Calculated properties

Compound, Space group, Method, Least plasma energy over polarisations [eV], Ratio of the second-greatest to the greatest of the three principal plasma energies, Share of sunlight that a flat surface absorbs [%], Transmittance of daylight through a film 10 nm thick [%], Plasmonic quality −ε1/ε2 at 1064 nm, Reflectance at 1064 nm [%]
AgCuZnGaSe4, I-4, r2SCAN+rVV10, 2.20, 1, 72, 84, 0.41, 42